First-principles data

| crystal | case | method | remark | result |
|---|---|---|---|---|
| amorphous In-Ga-Zn oxide (In:Ga:Zn = 2:3:1) | O atom (bonded to 3 In and 1 Ga; 2.56 Å from the defect) at an O vacancy holding two H (charge 0; as two H on metals; the missing O was bonded to 1 In and 2 Ga; nearest metals Ga at 2.0 Å, In at 2.1 Å, Ga at 2.5 Å, In at 3.0 Å and Ga at 3.4 Å) | HSE06 on r²SCAN geometries | such values missed their lab check; a learned potential made the glass | electric quadrupole coupling constant C_Q of the O-17 nucleus -1.70 MHz |
| amorphous In-Zn mixed oxide with a molar In-to-Zn ratio of 1:1 | O atom (bonded to 2 In and 2 Zn; 3.95 Å from the defect) at an O vacancy (charge +2; the missing O was bonded to 3 In and 1 Zn; nearest metals In at 2.0 Å, Zn at 2.2 Å, In at 2.4 Å, In at 2.5 Å and In at 3.5 Å) | HSE06 on r²SCAN geometries | such values missed their lab check; a learned potential made the glass | electric quadrupole coupling constant C_Q of the O-17 nucleus 3.61 MHz |
| amorphous Ga-Zn mixed oxide with a molar Ga-to-Zn ratio of 1:2 | O atom (bonded to 1 Ga and 3 Zn; to 1 Ga and 2 Zn without the defect; 2.79 Å from the defect) at interstitial H (charge -1; as a hydroxyl; nearest metals Zn at 2.2 Å, Zn at 2.4 Å, Zn at 2.5 Å, Zn at 2.6 Å and Zn at 2.7 Å) | HSE06 on r²SCAN geometries | such values missed their lab check; a learned potential made the glass; metals trap two of the electrons, and in HSE06 such forms are almost never as stable as charge +1; includes a lasting rearrangement of the glass | electric quadrupole coupling constant C_Q of the O-17 nucleus -3.44 MHz |
| amorphous In-Zn mixed oxide with a molar In-to-Zn ratio of 2:1 | O atom (bonded to 2 In and 1 Zn; to 2 In and 2 Zn without the defect; 1.69 Å from the defect) at interstitial H (charge +1; as a hydroxyl; nearest metals Zn at 2.5 Å, In at 2.6 Å, In at 2.7 Å, In at 3.1 Å and Zn at 3.1 Å) | HSE06 on r²SCAN geometries | such values missed their lab check; a learned potential made the glass; includes a lasting rearrangement of the glass | electric quadrupole coupling constant C_Q of the O-17 nucleus -3.28 MHz |
| In-Ga-Zn oxide (amorphous, 3:1:1 metal atomic ratio) | O atom (bonded to 3 In; 2.18 Å from the defect) at interstitial H (charge +1; as a hydroxyl; nearest metals Ga at 2.4 Å, In at 2.6 Å, Ga at 2.6 Å, In at 2.9 Å and In at 2.9 Å) | HSE06 on r²SCAN geometries | such values missed their lab check; a learned potential made the glass | electric quadrupole coupling constant C_Q of the O-17 nucleus 3.88 MHz |
| In-Ga-Zn oxide (amorphous, 3:2:1 metal atomic ratio) | O atom (bonded to 2 In and 1 Ga; 2.74 Å from the defect) at interstitial H (charge +1; as a hydroxyl; nearest metals Zn at 2.4 Å, Ga at 2.5 Å, Zn at 2.5 Å, In at 2.9 Å and In at 3.1 Å) | LAK on r²SCAN geometries | such values missed their lab check; a learned potential made the glass | electric quadrupole coupling constant C_Q of the O-17 nucleus 3.99 MHz |
| amorphous In-Zn oxide (In:Zn = 5:1) | O atom (bonded to 4 In; 3.15 Å from the defect) at an O vacancy (charge +2; the missing O was bonded to 3 In; nearest metals In at 2.1 Å, In at 2.1 Å, In at 2.7 Å, Zn at 3.0 Å and In at 3.8 Å) | LAK on r²SCAN geometries | such values missed their lab check; a learned potential made the glass | electric quadrupole coupling constant C_Q of the O-17 nucleus 3.19 MHz |
| In-Ga-Zn oxide (amorphous, 5:1:6 metal atomic ratio) | O atom (bonded to 2 In and 2 Zn; 3.82 Å from the defect) at interstitial H (charge -1; as a hydroxyl; nearest metals In at 2.7 Å, Zn at 2.7 Å, Ga at 2.8 Å, Zn at 2.8 Å and Zn at 3.3 Å) | HSE06 on r²SCAN geometries | such values missed their lab check; a learned potential made the glass; it may ionize in a larger cell; metals trap two of the electrons, and in HSE06 such forms are almost never as stable as charge +1 | electric quadrupole coupling constant C_Q of the O-17 nucleus -2.26 MHz |
| amorphous In-Zn mixed oxide with a molar In-to-Zn ratio of 1:2 | O atom (bonded to 1 In and 3 Zn at 1.89 to 2.12 Å), defect-free, quenched sample 7 | HSE06 on r²SCAN geometries | such values missed their lab check; a learned potential made the glass | electric quadrupole coupling constant C_Q of the O-17 nucleus -1.13 MHz |
| amorphous Ga-Zn mixed oxide with a molar Ga-to-Zn ratio of 1:1 | O atom (bonded to 2 Ga and 1 Zn; 2.93 Å from the defect) at an O vacancy (charge 0; the missing O was bonded to 2 Ga and 1 Zn; nearest metals Ga at 1.5 Å, Ga at 1.7 Å, Zn at 2.5 Å, Ga at 3.5 Å and Ga at 3.8 Å) | r²SCAN | such values missed their lab check; a learned potential made the glass | electric quadrupole coupling constant C_Q of the O-17 nucleus 4.86 MHz; η (EFG) 0.21 |
| In-Ga-Zn oxide (amorphous, 10:1:1 metal atomic ratio) | O atom (bonded to 4 In; 3.47 Å from the defect) at interstitial H (charge +1; as a hydroxyl; nearest metals In at 2.4 Å, In at 2.6 Å, In at 2.7 Å, In at 2.8 Å and In at 3.1 Å) | r²SCAN | such values missed their lab check; a learned potential made the glass; the sign means little, as η is near 1 | electric quadrupole coupling constant C_Q of the O-17 nucleus 1.35 MHz; η (EFG) 0.92 |
| amorphous In-Ga-Zn oxide (In:Ga:Zn = 1:4:1) | O atom (bonded to 3 Ga; 2.84 Å from the defect) at an O vacancy holding one H (charge -1; as H on metal; the missing O was bonded to 1 In, 2 Ga and 1 Zn; nearest metals Ga at 1.7 Å, Zn at 2.1 Å, In at 2.3 Å, Ga at 2.6 Å and Ga at 3.4 Å) | HSE06 on r²SCAN geometries | such values missed their lab check; a learned potential made the glass; metals trap two of the electrons, and in HSE06 such forms are almost never as stable as charge +1; includes a lasting rearrangement of the glass | electric quadrupole coupling constant C_Q of the O-17 nucleus 5.68 MHz |
| amorphous Ga-Zn mixed oxide with a molar Ga-to-Zn ratio of 5:1 | O atom (bonded to 2 Ga and 1 Zn; 2.79 Å from the defect) at an O vacancy (charge 0; the missing O was bonded to 3 Ga and 1 Zn; nearest metals Ga at 1.4 Å, Ga at 1.8 Å, Zn at 2.6 Å, Ga at 2.8 Å and Ga at 3.5 Å) | r²SCAN | such values missed their lab check; a learned potential made the glass; includes a lasting rearrangement of the glass | electric quadrupole coupling constant C_Q of the O-17 nucleus 5.78 MHz; η (EFG) 0.39 |
| In-Ga-Zn oxide (amorphous, 1:2:1 metal atomic ratio) | O atom (bonded to 1 In and 2 Ga at 1.82 to 2.04 Å), defect-free, quenched sample 8 | HSE06 on r²SCAN geometries | such values missed their lab check; a learned potential made the glass; the sign means little, as η is near 1 | electric quadrupole coupling constant C_Q of the O-17 nucleus 3.80 MHz |
| In-Ga-Zn oxide (amorphous, 2:1:2 metal atomic ratio) | O atom (bonded to 1 In, 1 Ga and 2 Zn at 1.95 to 2.10 Å), defect-free, quenched sample 7 | r²SCAN | such values missed their lab check; a learned potential made the glass | electric quadrupole coupling constant C_Q of the O-17 nucleus 2.38 MHz; η (EFG) 0.41 |
| InGaZnO$_{4}$ in the amorphous phase | O atom (bonded to 1 Ga and 2 Zn; to 1 In, 1 Ga and 1 Zn without the defect; 3.83 Å from the defect) at an O vacancy with one H 2.3 Å away (charge -1; as H on metal; the missing O was bonded to 1 In and 2 Ga; the metals nearest to the vacant site are Ga at 1.5 Å, Zn at 1.6 Å, Zn at 2.3 Å, Ga at 2.5 Å and Ga at 3.0 Å) | LAK on r²SCAN geometries | such values missed their lab check; a learned potential made the glass; metals trap two of the electrons, and in HSE06 such forms are almost never as stable as charge +1 | electric quadrupole coupling constant C_Q of the O-17 nucleus 4.19 MHz |